Calculated properties

formula; system; method; remark; result
alpha-cristobalite SiO2 (101) surface carrying 4.9 × 10¹⁴ single silanols/cm²; "band of the Si-O stretch of O bonded to Hf and Si (mixed with the Hf-O stretch of O bonded to Hf and Si; O-C stretch of CH3 bonded to O; one mode per cell) at the reacting site before the step O-Hf(OMe)3* + H2O → O-Hf(OH)(OMe)2* + MeOH (earlier: Hf(OMe)4 monomer binds at O-H and loses OMe as MeOH), 1.6 nm² cell"; PBEsol; not checked against measurements; IR intensity per cell with the field normal to the surface 410 km/mol
monoclinic HfO2; nearest-neighbor Ta_Hf–Ca_Hf pair, in its lowest form at each charge; HSE06; not checked against measurements; "transition level ε(1-/2-) measured from the VBM 5.03 eV; d(ET − EV)/dp, -1/-2 level 16 meV/GPa; ∂(E_CBM − ε(-1/-2))/∂P -16 meV/GPa"